amorphous SiO2 with 4.1 OH per nm², surface O atom (bonded to H and Si, and to Mo of the adsorbate; donating an H bond to O; 0.9 Å below the adsorbate-free surface's top heavy atom) beside reacted Mo(NMe2)4 (turned into C8H25MoN4 (with H from the slab, on O)), coverage 0.69 per nm²
functional: HSE06 ΔSCF on r2SCAN+rVV10 geometries
remark: its lab check passed, but had no case like this; one small patch, and a learned potential made the glass; the surface is metastable, as it has a lower form; other products may be lower
BE(O 1s) relative to E_vac of the surface prior to adsorption (single-line experimental calibration): 537.98 eV
O 1s binding energy shift relative to the substrate peak: -0.19 eV

hydroxylated monoclinic HfO2(-111), with 2.3 terminal OH and 2.3 bridging OH per nm², surface O atom (bonded to H and Hf, and to Hf of the adsorbate; 0.1 Å above the adsorbate-free surface's top heavy atom) beside the adsorbed product of the step O-H* + HfCl4 → O-HfCl3* + HCl, coverage 0.76 per nm²
functional: HSE06 ΔSCF on r2SCAN+rVV10 geometries
remark: its lab check passed, but had no case like this; the product may have lower forms
BE(O 1s) relative to E_vac of the surface prior to adsorption (single-line experimental calibration): 537.25 eV
O 1s binding energy shift relative to the substrate peak: 2.06 eV